DFT results

Calculations on TlSi$_{15}$As [No. 156] with DFT (r2SCAN) yield a net magnetization of 0.0 Bohr magnetons per atom.

Calculations on WTeO$_{6}$ [No. 13] with r2SCAN+U yield a net magnetization of 0.0 Bohr magnetons per atom.